Task: estimate the DFT (PBEsol) result for Ag2CuAl in P3m1, #156 (remark: without LO-TO splitting).
Answer: top zone-centre optical mode 309 cm-1

Q: What does PET-OMat-S (machine-learned potential) give for ordered NiGe0.5Si0.5 in P2_1/m, #11 (remark: without LO-TO splitting)?
A: The top zone-centre optical mode is 374 cm-1.

Task: estimate the DFT (PBEsol) result for Ru2SnSeS2 in Pc, #7 (remark: without LO-TO splitting).
Answer: top zone-centre optical mode 454 cm-1

Task: estimate the PET-OMat-S (machine-learned potential) result for Zr4CrN5 in Immm, #71 (remark: without LO-TO splitting).
Answer: top zone-centre optical mode 555 cm-1

Q: What does DFT (PBEsol) give for FeCo2Pt in Pmmm, #47 (remark: without LO-TO splitting)?
A: The top zone-centre optical mode is 253 cm-1.

Q: What does PET-OMAD-S+D3(BJ) (machine-learned potential) give for ScNbSi2 in Pmn2_1, #31 (remark: without LO-TO splitting)?
A: The top zone-centre optical mode is 440 cm-1.

Q: What does DFT (PBEsol) give for Ta2WMo in Immm (remark: without LO-TO splitting)?
A: The top zone-centre optical mode is 231 cm-1.

Task: estimate the PET-OMat-S (machine-learned potential) result for Ta2CSe in Imm2, #44 (remark: without LO-TO splitting).
Answer: top zone-centre optical mode 533 cm-1

Q: What does PET-OMat-S (machine-learned potential) give for TiMoNH in R3m, #160 (remark: without LO-TO splitting)?
A: The top zone-centre optical mode is 944 cm-1.

Q: What does SevenNet-l3i5 (machine-learned potential) give for Li5Bi in R32, #155 (remark: without LO-TO splitting)?
A: The top zone-centre optical mode is 342 cm-1.

Q: What does PET-MAD-S 1.6 (machine-learned potential) give for Ta2VW3 in Cmmm (remark: without LO-TO splitting)?
A: The top zone-centre optical mode is 246 cm-1.

Task: estimate the Stillinger-Weber (force field) result for ordered HgS0.4Se0.4Te0.2 in Imm2, #44 (remark: without LO-TO splitting).
Answer: top zone-centre optical mode 339 cm-1

Q: What does MACE-MPA-0 (machine-learned potential) give for Hf2RuNi in P4/mmm (remark: without LO-TO splitting)?
A: The top zone-centre optical mode is 145 cm-1.

Q: What does SevenNet-0 (machine-learned potential) give for VRuO4 in P2_1/c, #14 (remark: without LO-TO splitting)?
A: The top zone-centre optical mode is 511 cm-1.

Q: What does DFT (PBE) give for ordered AlP0.2As0.8 in R3m, #160 (remark: without LO-TO splitting)?
A: The top zone-centre optical mode is 427 cm-1.

Task: estimate the MACE-MPA-0 (machine-learned potential) result for FeCoPt2 in Pmmm, #47 (remark: without LO-TO splitting).
Answer: top zone-centre optical mode 207 cm-1